DFT results

With r2SCAN+U, we obtain for SrCoGe$_2$O$_6$ (R3, no. 146) an enthalpy of formation of -2.04 eV atom⁻¹.
Calculations on LiCuS (C2/c, no. 15) with DFT-HSE06 yield a theoretical E$_g$ of 2.63 eV. Experimentally, LiCuS (phase not stated) has an optical gap of 2.0 eV (assuming indirect transition, sputtered film, optical transmission and reflection).
Calculations on TiO$_2$-II with DFT-HSE06 yield an enthalpy of formation of -3.18 eV atom⁻¹. As measured, TiO2 (rutile, P42/mnm) has a formation enthalpy of -218 kcal/mol (298 K).
With DFT-r2SCAN, we obtain for Rb$_3$MgPd$_2$F$_9$ (P4/mmm, no. 123) a crystal density of 4.86 g/cc, an energy relative to competing phases of 13 meV atom⁻¹ and an E$_{coh}$ per atom of 3.93 eV atom⁻¹.
Calculations on Eu$_4$BiSbO (I4mm, no. 107) with r2SCAN+rVV10 yield an incompressibility of 46 GPa.
With QSGW with the vertex, we obtain for Ca$_2$Pb (Fm$\bar{3}$m, no. 225) an E$_g$ (QSGW with vertex corrections) of 1.12 eV and a minimum vertical gap E$_g$,dir at the vertex-corrected QSGW level of 1.38 eV. Measurements on Ca2Pb (Pnma) find a band gap of 0.45 eV (approximate). Measurements on Ca2Pb (phase not stated) find a band gap of 0.46 eV (298 K, from conductivity slope or optical absorption edge, not stated which).
With DFT-PBE, we obtain for CeNi$_6$Al$_3$ (P6/mmm, no. 191) a mean atomic volume of 14.1 Å3/atom.
With DFT-PBE, we obtain for BeZrN$_2$ (P2$_1$/c, no. 14) a net magnetization of 0.00 μB/atom.